Computed values

Crystal, Case, Method, Remark, Result
the aqueous cleavage of the Ge-O bond of GeCl(OH)2-OGeH3 (a cluster model of GeO2) by HF with H3O⁺, "3 further explicit waters, etchant at 1 mol/L, its parts already together, associative path", ωB97M-V/C-PCM//B3LYP-D4, this method missed its lab check; the change with temperature is unreliable, "log10 of the Eyring rate per bond in s⁻¹ (80 °C, 1 mol/L of preassociated etchant) 3.8"
gaseous SnMe(OMe)2, name: dimethoxo(methyl)tin, ωB97M-V without VV10//ωB97X-D3(BJ), not checked against measurements, mean static electronic polarizability 13.9 Å³
a shorted capacitor of polar (Pca21) Hf0.5Zr0.5O2 (001) between CoAl(110) electrodes, "8 cation planes thick, ordered alloy, CsCl-type CoAl strained to fit the film, abrupt single-domain model, polarization counted from cubic fluorite", r²SCAN+rVV10, not checked against measurements; the electrode is strained by up to 6.9%, out-of-plane zero-field polarization of the structure in the film's middle (counted from cubic fluorite) 65.4 μC/cm²; out-of-plane strain in the film's middle (relative to the bulk at the same in-plane lattice) -0.5 %
single Cr atom on freestanding monolayer 1H-TaS₂ with a V_Ta defect, "adsorbed state, relaxed", rev-vdW-DF2, the same calculation in r2SCAN+rVV10 missed its lab check, distance from the sheet's mid-plane 0.00 Å